Computed values

Crystal, Case, Theory, Remark, "In 1s binding energy shift in the initial-state approximation, relative to the In mean in the pristine film [eV]", "In 1s binding energy shift without final-state effects, relative to the same atom in the absence of the defect [eV]"
amorphous In-Ga-Zn oxide (In:Ga:Zn = 2:3:1), "In atom (bonded to 5 O and 1 H; to 6 O without the defect; 2.05 Å from the defect) at an O vacancy with one H 2.5 Å away (charge -1; as H on metal; the missing O was bonded to 2 In, 1 Ga and 1 Zn; the metals nearest to the vacant site are In at 1.6 Å, Ga at 1.7 Å, Zn at 2.3 Å, In at 2.6 Å and In at 3.5 Å)", r2SCAN, "not checked against measurements; a learned potential made the glass; metals trap two of the electrons, and in HSE06 such forms are almost never as stable as charge +1; without the cell's charged background, about 0.2 eV higher per unit of positive charge; with the core hole its sign may differ", 0.03, 0.14